First-principles data

* SrHf₁₅C₁₆ (space group Im3̄m, no. 229): rSCAN electronic DOS in a window of about ±0.4 eV centered on the Fermi energy 0.216 states/eV per atom
* PtCuGa₄ (101) (space group P4/mmm, no. 123), 6.7-Å-thick slab: HISS+SOC electronic DOS in a window of about ±0.2 eV centered on the Fermi energy 0.217 states/eV per atom